First-principles data

ZrFe4SiGe (Cmmm) by DFT (PBEsol) → density 7.825 g/cm³, mean distance to the nearest neighbour 2.369 Å, lattice constant a 9.676 Å, lattice constant b 9.818 Å, lattice constant c 3.711 Å, mean distance from Si to its 6 nearest neighbours 2.309 Å
SrTa2O6 (C2/m), (010) surface, 3.9 Å film by HSEsol → ionization energy 8.20 eV